Simulation summary

1. Na2Au2Sn (C2/c): Eliashberg theory (on r2SCAN's linear response, with PBEsol's spin-orbit correction) λ × mean-squared phonon energy from r2SCAN (SOC correction included, if any) 38 meV², Allen-Dynes logarithmic average frequency ωln (r2SCAN, any SOC correction included) 4.9 meV
2. Pb₄Sb₃ (R-3m): Eliashberg theory (on r2SCAN's linear response, with PBEsol's spin-orbit correction) λ × mean-squared phonon energy from r2SCAN (SOC correction included, if any) 43 meV², Allen-Dynes logarithmic average frequency ωln (r2SCAN, any SOC correction included) 6.2 meV
3. EuGe2-type CaSi₂: DFT-r2SCAN λ × mean-squared phonon energy from r2SCAN (SOC correction included, if any) 181 meV², Allen-Dynes logarithmic average frequency ωln (r2SCAN, any SOC correction included) 21.8 meV, thermodynamic critical field μ₀H_c(T = 0 K) 0 mT
4. Zr₃GeO (Cmcm): DFT-r2SCAN λ × mean-squared phonon energy from r2SCAN (SOC correction included, if any) 247 meV², Allen-Dynes logarithmic average frequency ωln (r2SCAN, any SOC correction included) 20.9 meV
5. ScHf₆N₈ (Fm-3m): Eliashberg theory (on r2SCAN's linear response, with PBEsol's spin-orbit correction) λ × mean-squared phonon energy from r2SCAN (SOC correction included, if any) 839 meV², Allen-Dynes logarithmic average frequency ωln (r2SCAN, any SOC correction included) 31.3 meV
6. In₂Te (P-3m1): Eliashberg theory (on r2SCAN's linear response, with PBEsol's spin-orbit correction) λ × mean-squared phonon energy from r2SCAN (SOC correction included, if any) 41 meV², Allen-Dynes logarithmic average frequency ωln (r2SCAN, any SOC correction included) 7.1 meV
7. Hf2MoAl3 (R-3m): Eliashberg theory (on r2SCAN's linear response, with PBEsol's spin-orbit correction) λ × mean-squared phonon energy from r2SCAN (SOC correction included, if any) 169 meV², Allen-Dynes logarithmic average frequency ωln (r2SCAN, any SOC correction included) 16.3 meV
8. ZrBi (Cmcm): Eliashberg theory (on r2SCAN's linear response, with PBEsol's spin-orbit correction) λ × mean-squared phonon energy from r2SCAN (SOC correction included, if any) 96 meV², Allen-Dynes logarithmic average frequency ωln (r2SCAN, any SOC correction included) 11.9 meV
9. Y2PtSe (Cmcm): Eliashberg theory (on r2SCAN's linear response, with PBEsol's spin-orbit correction) λ × mean-squared phonon energy from r2SCAN (SOC correction included, if any) 72 meV², Allen-Dynes logarithmic average frequency ωln (r2SCAN, any SOC correction included) 10.4 meV
10. MgPd₂In₃ (Cmcm): DFT-r2SCAN λ × mean-squared phonon energy from r2SCAN (SOC correction included, if any) 36 meV², Allen-Dynes logarithmic average frequency ωln (r2SCAN, any SOC correction included) 10.9 meV